* monoclinic HfO2 (P21/c), Os on Hf's site, charge 0, spin 1, about C1 symmetry, nucleus: O with 1 Os at 2.01 Å and 2 Hf at 2.11 to 2.16 Å, 2.01 Å from the atom with the most spin: r²SCAN on HSE06 geometries C$_Q$(¹⁷O) -4.43 MHz, local spin population from Voronoi analysis 0.096 electrons
* HfZrO$_4$ (Pc, No. 7), (Ga$_\text{Hf}$ + Y$_\text{Zr}$) complex, polar orthorhombic phase, Hf and Zr in alternate (001) planes, charge -1, spin 1/2, about C1 symmetry, nucleus: O with 2 Hf at 2.03 to 2.23 Å and 1 Zr at 2.18 Å, 2.51 Å from the atom with the most spin: DD-PBE0 on HSE06 geometries (remark: this charge is never the stable one; the sign means little, as η is near 1) C$_Q$(¹⁷O) 1.93 MHz